[rev-vdW-DF2] monoclinic MoReS₄ (space group No. 12), 2D sheet, 1 layer: density of states N(E) averaged over approximately E_F ± 0.2 eV = 0.502 states/eV per atom
[DFT-r2SCAN] hexagonal HfZrN₂ (112̄0) surface (space group No. 187), 7.9 Å film: density of states N(E) averaged over approximately E_F ± 0.2 eV = 0.457 states/eV per atom
[DFT (LDA)] BeZrB, (11-20) film, about 8 Å thick (on the ordered crystal's own axes), with Ga for the outermost Be: density of states N(E) averaged over approximately E_F ± 0.2 eV = 0.503 states/eV per atom
[DFT-PBEsol] cubic ZrC: density of states N(E) averaged over approximately E_F ± 0.2 eV = 0.153 states/eV per atom, Fermi-surface average of v_F = 5.633 10⁵ m/s
[vdW-DF2] NiSi (space group Pmmn), (010) surface, 8.2 Å film: density of states N(E) averaged over approximately E_F ± 0.2 eV = 0.388 states/eV per atom
[DFT-PBEsol] rhombohedral Al₂CS (space group No. 160): density of states N(E) averaged over approximately E_F ± 0.2 eV = 0.145 states/eV per atom
[optB86b-vdW] IrO2 (space group P42/mnm): density of states N(E) averaged over approximately E_F ± 0.2 eV = 0.486 states/eV per atom
[r2SCAN+SOC] ThRhSi3 (space group I4mm), (100) surface, 8.5 Å film (remark: doubtful): density of states N(E) averaged over approximately E_F ± 0.2 eV = 0.249 states/eV per atom